adsorbed AlCl3 on a bare α-Al2O3 (1-102) surface, coverage 0.82 per nm², intact by rev-vdW-DF2//r2SCAN+rVV10 (remark: not checked against measurements) → adsorption energy (against half a free Al2Cl6 molecule) -2.61 eV
cubic InP (space group No. 216), in shear on (111) along [11-2], other stresses relaxed by DFT-r2SCAN → volume change (at 21% shear strain) -1.5 %, volume change (at 24.5% shear strain) -2.0 %, volume change (at 28% shear strain) -2.7 %, volume change (at 31.5% shear strain) -3.4 %, volume change (at 35% shear strain) -4.2 %, volume change (at 38.5% shear strain) -5.2 %
wurtzite ZnO (space group P63mc), Pd on Zn's site, net spin 3 μB at charge +1 and 2 μB at charge 0 by DFT-r2SCAN (remark: such barriers missed their lab check, and real ones can be far lower) → Marcus capture barrier (electron capture at charge +1) 0.01 eV, classical capture barrier from the configuration-coordinate curves (hole capture at charge 0) 0.00 eV, Marcus capture barrier (hole capture at charge 0) 0.01 eV
SiFI3(a) → SiI3(a) + F(a) on the Si-terminated (10-12) face of NbSi2 by harmonic transition-state theory on RPBE//rev-vdW-DF2 (remark: the path may rise further; only an estimate, as no saddle converged; the reactant is unbound in this method, so this means little) → log10 of the forward rate constant in s⁻¹ (200 °C) 8.5, log10 of the forward rate constant in s⁻¹ (300 °C) 9.2, log10 of the forward rate constant in s⁻¹ (400 °C) 9.7
isolated neutral Cr–Ni diatomic system, lowest electronic state found, head-on collision, by centre-of-mass energy by scalar-relativistic LDA (remark: not checked against measurements) → distance of closest approach (at 1000 eV) 0.515 Å, distance of closest approach (at 3000 eV) 0.359 Å
fluorinated silicate glass (SiOF) containing 7 at.% F (Si36F8O68 cell), reaction Si-O + HCl → Si-Cl + H-O of one molecule with one Si-O bond, at one 1.62 Å bond picked for a low transition state, with the attacked Si bonded to 4 O, and the leaving O to 2 Si at an angle of 131° to the bond, with the molecule beside it, before it reacts by r2SCAN+rVV10 (remark: the glass is a bond-switching model) → distance from the attacked Si to the leaving O 1.64 Å, distance from the attacked Si to the molecule's Cl 3.80 Å, distance from the molecule's Cl to the transferred H 1.29 Å, distance from the leaving O to the transferred H 1.91 Å
heavily doped SiGe (F-43m) with 0.926% substitution of Ge by Sn ([Sn] = 2.2×10²⁰ cm⁻³), ordered alloy, periodic array of neutral dopants, at the undoped r2SCAN lattice, no spin-orbit coupling by TASK on r2SCAN geometries (remark: not checked against measurements) → band velocity relative to the undoped band's (corrected for the array's band folding, conduction band, at the level that one electron per dopant would reach) 1, spectral weight kept by the unfolded band (conduction band, at the level that one electron per dopant would reach) 99 %, share of the band on Sn (conduction band, at the level that one electron per dopant would reach) 0.4 %, share of the band on the replaced atom before doping (conduction band, at the level that one electron per dopant would reach) 0.5 %
wurtzite ZnO doped with 66.7% Mg on the cation sites, (0001) film at -3% biaxial strain, one quasi-random Mg32Zn16O48 cell, single domain by DFT (LDA) (remark: not checked against measurements) → piezoelectric constant e33 1.18 C/m², piezoelectric constant e31 -0.76 C/m², piezoelectric constant e15 -0.62 C/m², piezoelectric constant e31,f of a clamped film -1.30 C/m²
clean monoclinic ZrO2(-111) surface, surface Zr atom (bonded to 6 O, and to Cl of the adsorbate; 1.0 Å below the adsorbate-free surface's top heavy atom; one of 2 alike) beside intact adsorbed MoO2Cl2, coverage 0.75 per nm² by r2SCAN ΔSCF on r2SCAN+rVV10 geometries (remark: its lab check passed, but had no case like this; its calibration, in a metal, may not carry over; at best metastable, as a reacted form is lower; less sure for a transition metal in a compound) → core-level Zr 3d5/2 binding energy (from the vacuum level of the adsorbate-free surface, calibrated to one measured line) 186.79 eV
low-density amorphous InGaZnO4 (5.24 g/cm³), Ga atom (neighbours O at 1.84, 1.85 and 1.95 Å; H at 1.57 Å; nearest metal Ga at 3.10 Å; 1.57 Å from the defect) at an O vacancy holding one H (charge +1; as H on metal; the missing O was bonded to 2 Ga and 1 Zn; nearest metals Ga at 1.9 Å, Zn at 2.7 Å, Ga at 3.1 Å, Zn at 3.2 Å and Ga at 3.3 Å) by LAK ΔSCF on r2SCAN geometries (remark: not checked against measurements; a learned potential made the glass; without the cell's charged background, about 0.2 eV higher per unit of positive charge) → core-level Ga 2p binding-energy shift (relative to its element's mean in the defect-free film) -0.32 eV
Zn(hfac) adsorbed on Cu(111), hfac: hexafluoroacetylacetonate by rev-vdW-DF2 → net Bader charge on the adsorbate 0.03 e, work function change on adsorption (one adsorbate per 1.41 nm²) 0.12 eV, highest harmonic wavenumber of the adsorbate 3162 cm-1
reaction N2* → 2 N* on Al-terminated θ-CuAl2(001) by rev-vdW-DF2 → N-N distance in the transition state (breaking bond) 2.01 Å, magnitude of the transition state's imaginary frequency (rigid slab) 359 cm-1, net Bader charge on the adsorbate in the transition state -3.25 e, zero-point correction to the forward barrier -0.04 eV
gaseous Ph, name: phenyl radical by ωB97X-D3(BJ) → shortest C-C bond length 1.371 Å, longest C-C bond length 1.397 Å, C-H bond length 1.084 Å
reaction SiCl* + H* → HCl* + Si* on Si-terminated tetragonal MoSi2(112) precovered with 14.5 O per nm², 1.24 nm² cell by optB88-vdW//rev-vdW-DF2 (remark: not checked against measurements; the surface itself rearranges; the layer rearranges into a higher form than its reference, and a lower one may exist; the layer has a lower arrangement that the search missed; may include a further rebuilding of the surface) → reaction energy (each species adsorbed separately) 2.85 eV
gas-phase reaction ZnH(iPr) → ZnH + iPr by PBE0-D3(BJ) → Zn-C distance to the leaving ligand in the reactant 1.952 Å, total Wiberg-Mayer bond order to the leaving ligand 0.49, relaxed force constant of the bond that breaks 210 N/m, Bader charge on the leaving ligand in the reactant -0.38 e, electronic dissociation energy to unrelaxed fragments 299 kJ/mol
gas-phase dissociative ionization e⁻ + HfCl3(NMe2) → HfCl2(NMe2)⁺ + Cl + 2 e⁻ by CCSD(T)//ωB97X-D3(BJ) (remark: not checked against measurements) → thermochemical threshold energy at 0 K 12.08 eV
the second transition state in the aqueous oxidation of the Ge-Ge bond of GeHF2-GeH3 (a cluster model of germanium) by HO2⁻, 3 further explicit waters, etchant at 1 mol/L, multistep oxidation; at this point: Ge-O forms, Ge-Ge breaks, O-O breaks and H transfer by B3LYP-D4/C-PCM → Ge-Ge distance (bond to the leaving group) 2.599 Å, magnitude of the imaginary frequency 504 cm-1
m-HfO2, interstitial iron atom, charge +1, spin 3/2, about Ci symmetry, nucleus: O with 4 Hf at 2.17 to 2.27 Å, 2.61 Å from the atom with the most spin, mean of 2 alike by DFT-HSE06 → isotropic ¹⁷O hyperfine coupling a -5.77 MHz, axial ¹⁷O hyperfine coupling b (A∥ = a + 2b) -1.49 MHz, quadrupole coupling eQVzz/h of ¹⁷O 1.12 MHz, field-gradient asymmetry η 0.84, net spin on the atom (in its Voronoi cell) 0.018 electrons, net s spin on the atom (in its PAW sphere) 0.002 electrons
interstitial C near the interface of SiO2 on the polar faces of 4H-SiC, 3.3 Å into the amorphous SiO2 from interface 1, the Si face, (0001), of 4H-SiC against SiO2, bonded to 1 O + 1 Si at charge +2, bonded to 1 O + 2 Si at charge -2 by DFT-HSE06 (remark: one site in one model; this method missed its lab check) → isotropic C-13 hyperfine coupling of the atom with the most spin (charge state -1) 51.9 MHz
a-Si3N4 with 4.3 NH2/nm² and 4.3 NH/nm², reaction N-H* + Mo(NtBu)2(NMe2)2 → N-Mo(NtBu)2(NMe2)* + HNMe2 (Mo(NtBu)2(NMe2)2 = bis(tert-butylimido)bis(dimethylamido)molybdenum), 2.33 nm² cell by optB88-vdW//r2SCAN+rVV10 (remark: r2SCAN+rVV10 missed its lab check on barriers; its edge-sharing tetrahedra may be unusually reactive; one patch of a glass that a learned potential made; the slab has a lower form) → activation barrier (from the adsorbed state) 0.73 eV, transition-state energy (relative to the separated reactants) -0.57 eV
clean Ru(0001), reaction AlCl3 → AlCl2* + Cl*, 1.01 nm² cell by r2SCAN+rVV10 (remark: this method missed its lab check on barriers) → activation barrier (from the adsorbed state) 0.03 eV, transition-state energy (relative to the separated reactants) -2.62 eV
2H-WS2 (P63/mmc) with N on 1.56% of the S sites (5.7×10²⁰ cm⁻³), bulk layered crystal, periodic array of neutral dopants, at the undoped r2SCAN+rVV10 lattice by r2SCAN on r2SCAN+rVV10 geometries (remark: the same calculation in HSE06 missed its lab check) → change from spin-orbit coupling in the optical effective mass (undoped host with as many holes in rigid bands) 1 %
amorphous In-Ga-Zn-O (In:Ga:Zn = 2:1:1), O atom (bonded to 2 In and 2 Zn at 1.90 to 2.21 Å), defect-free, quenched sample 5 by DFT-r2SCAN (remark: such values missed their lab check; a learned potential made the glass) → quadrupole coupling C_Q of ¹⁷O -1.02 MHz, field-gradient asymmetry η 0.88
methyl-functionalized amorphous SiO2 (model of SiOCH) with 2.8 Si-CH3/nm² and 1.4 OH/nm², reaction O-H* + Ru(C6H6)(chd) → O-Ru(C6H6)(chd·H)* (Ru(C6H6)(chd) = (benzene)(1,3-cyclohexadiene)ruthenium) at a full inhibitor layer of (dimethylamino)trimethylsilane (bound by SiMe3(NMe2) + H* → SiC3H9* + C2H7N; 0.7 per nm²), 1.45 nm² cell by rev-vdW-DF2//r2SCAN+rVV10 (remark: not checked against measurements; one patch of a glass that a learned potential made; the slab may have a lower form) → transition-state energy (relative to the separated reactants) 1.11 eV, activation barrier (from the adsorbed state) 1.68 eV, shift of the transition-state energy by the inhibitor (inhibited less uninhibited surface, each at its best site) 0.82 eV, reaction energy (from the separated reactants to the adsorbed products) 0.03 eV